Computed values

Ge atom occupying an Ta site in amorphous Ta₅₀C₂₅N₂₅, site-averaged by DFT-r2SCAN (remark: not checked against measurements; a learned potential made the glass; only 2 sites gave a value; sites were chosen for an easy hop of the host's atom) -> binding energy to a neighbouring Ta vacancy (positive if they attract) -0.54 eV, barrier to hop into a neighbouring Ta vacancy 0.19 eV, activation energy of the vacancy hop relative to Ta's own (barrier difference less binding) -0.32 eV